Calculated properties

1. the reaction SiF2* → SiF* + F* on Mo(110): r2SCAN+rVV10//rev-vdW-DF2 (remark: the same calculation in rev-vdW-DF2 missed its lab check) forward activation barrier from the adsorbed reactant 0.34 eV, transition-state level on the energy profile, with the gas-phase reactant as zero -2.55 eV
2. the reaction Ti(N(CH3)2)2(NH2)Cl2* → Ti(N(CH3)2)2Cl2* + NH2* on N/Ti-terminated TiN(100): rev-vdW-DF2 (remark: this method missed its lab check) forward activation barrier from the adsorbed reactant 1.14 eV
3. BH3* → BH2* + H* on W(110): r2SCAN+rVV10//rev-vdW-DF2 (remark: the same calculation in rev-vdW-DF2 missed its lab check) forward activation barrier from the adsorbed reactant 0.34 eV, transition-state level on the energy profile, with the gas-phase reactant as zero -3.12 eV
4. the reaction Rh(cod)* → Rh* + cod* on Rh(111), cod: 1,5-cyclooctadiene: RPBE//rev-vdW-DF2 (remark: a much lower path may exist; DFT didn't follow the whole path) forward activation barrier from the adsorbed reactant 2.20 eV
5. elementary step cyclo[C(CH2CH3)(SiI3)CHCHCHCH]* ⟶ cyclo[C(CH2CH3)(SiI2)CHCHCHCH]* + I* on the Ru/Si-terminated (110) facet of RuSi in the CsCl structure: optB88-vdW//rev-vdW-DF2 (remark: the same calculation in rev-vdW-DF2 missed its lab check) forward activation barrier from the adsorbed reactant 0.37 eV, transition-state level on the energy profile, with the gas-phase reactant as zero -1.10 eV
6. CF3CO* → CCF3* + O* on Ir(111): optB88-vdW//rev-vdW-DF2 (remark: the same calculation in rev-vdW-DF2 missed its lab check) forward activation barrier from the adsorbed reactant 1.46 eV
7. reaction Rh(C2H4)(Cp)* → Rh(Cp)* + C2H4* on Si-terminated MnP-type RhSi(011) (axes b < a < c): rev-vdW-DF2 (remark: this method missed its lab check) forward activation barrier from the adsorbed reactant 0.54 eV
8. reaction AlH2(iPr-amd)* → AlH(iPr-amd)* + H* on Al-terminated θ-CuAl2(001), iPr-amd: N,N'-diisopropylacetamidinate: optB88-vdW//rev-vdW-DF2 (remark: the same calculation in rev-vdW-DF2 missed its lab check) forward activation barrier from the adsorbed reactant 0.53 eV, transition-state level on the energy profile, with the gas-phase reactant as zero -1.37 eV
9. fragmentation of adsorbed CHNH into CH and NH adspecies on Si-terminated NiSi2(111): optB88-vdW//rev-vdW-DF2 (remark: the same calculation in rev-vdW-DF2 missed its lab check; the surface itself rearranges) forward activation barrier from the adsorbed reactant 1.76 eV
10. elementary step Al(N(CH3)2)2Cl* → Al(N(CH3)2)Cl* + N(CH3)2* on the Al termination of γ-TiAl(110): RPBE//rev-vdW-DF2 forward activation barrier from the adsorbed reactant 0.82 eV, transition-state level on the energy profile, with the gas-phase reactant as zero -0.59 eV
11. SiHF_ads → SiF_ads + H_ads on silicon-terminated TiSi2(111) with the C54 structure: optB88-vdW//rev-vdW-DF2 (remark: the same calculation in rev-vdW-DF2 missed its lab check; the surface itself rearranges) forward activation barrier from the adsorbed reactant 0.63 eV
12. the reaction Co(iPr-amd)* → Co* + iPr-amd* on Al/Co-terminated CoAl(110), iPr-amd: N,N'-diisopropylacetamidinate: rev-vdW-DF2 (remark: this method missed its lab check; the program warned about an electronic state) forward activation barrier from the adsorbed reactant 0.48 eV
13. the reaction CH3C(C)(CH3)NH2* → CH3C(C)CH3* + NH2* on Ru(0001): r2SCAN+rVV10//rev-vdW-DF2 (remark: the same calculation in rev-vdW-DF2 missed its lab check) forward activation barrier from the adsorbed reactant 1.00 eV
14. decomposition of adsorbed Al(CH2CHCH2)(CH3)2 to adsorbed Al(CH3)2 and adsorbed CH2CHCH2 on Al/Ni-terminated NiAl(110): rev-vdW-DF2 (remark: this method missed its lab check; the saddle has no imaginary mode on a rigid slab) forward activation barrier from the adsorbed reactant 0.32 eV, transition-state level on the energy profile, with the gas-phase reactant as zero -1.03 eV
15. reaction Mo(CH3NCH2)(N(CH3)2)* → Mo(N(CH3)2)* + CH3NCH2* on Si-terminated Mo3Si(110): rev-vdW-DF2 (remark: this method missed its lab check) forward activation barrier from the adsorbed reactant 1.20 eV
16. P2* → 2 P* on the Al-terminated (110) surface of Al3Ti: optB88-vdW//rev-vdW-DF2 (remark: the same calculation in rev-vdW-DF2 missed its lab check) forward activation barrier from the adsorbed reactant 0.38 eV
17. SiH2I* → SiHI* + H* on Cu(111): optB88-vdW//rev-vdW-DF2 (remark: the same calculation in rev-vdW-DF2 missed its lab check) forward activation barrier from the adsorbed reactant 0.77 eV
18. fragmentation of surface-bound Mo(NH)I3 into surface-bound MoI3 and NH on the (001) face of beta-Mo2N terminated by molybdenum and nitrogen: r2SCAN+rVV10//rev-vdW-DF2 (remark: the same calculation in rev-vdW-DF2 missed its lab check; the program warned about an electronic state; only an estimate, as no saddle converged) forward activation barrier from the adsorbed reactant 0.89 eV
19. CH3CH2CH2(a) → CH3CH2CH(a) + H(a) on the Si-terminated (112) face of the tetragonal polymorph of MoSi2: RPBE//rev-vdW-DF2 (remark: the barrier may be too low, as DFT didn't follow the whole path) forward activation barrier from the adsorbed reactant 1.62 eV
20. reaction Al(N(CH3)2)2* → Al(N(CH3)2)* + N(CH3)2* on Al-terminated Al3Ta(110): rev-vdW-DF2 (remark: this method missed its lab check) forward activation barrier from the adsorbed reactant 1.03 eV
21. splitting of adsorbed Ta(NH3)F into adsorbed Ta(NH2)F and one hydrogen adatom on the nitrogen-terminated (10-11) plane of epsilon-phase TaN: optB88-vdW//rev-vdW-DF2 (remark: the same calculation in rev-vdW-DF2 missed its lab check) forward activation barrier from the adsorbed reactant 0.62 eV
22. the reaction CHCHC* → CHC* + CH* on Co/Si-terminated CoSi(100) precovered with 16.2 Si per nm², 1.17 nm² cell: RPBE//rev-vdW-DF2 (remark: the surface itself rearranges; the layer rearranges into a lower form than its reference; the layer is metastable; only an estimate, as no saddle converged) forward activation barrier from the adsorbed reactant 1.63 eV, reverse activation barrier from the separately adsorbed products 2.20 eV, transition-state energy relative to that on the clean surface, both referenced to the gas phase -1.11 eV
23. the reaction SiHCl2* → SiCl2* + H* on Si-terminated TiSi(210) (axes b < c < a): optB88-vdW//rev-vdW-DF2 (remark: the same calculation in rev-vdW-DF2 missed its lab check) forward activation barrier from the adsorbed reactant 0.58 eV
24. the reaction SiHOCH3* → CH3O* + SiH* on Si-terminated HfSi(210) (axes b < c < a): RPBE//rev-vdW-DF2 forward activation barrier from the adsorbed reactant 0.30 eV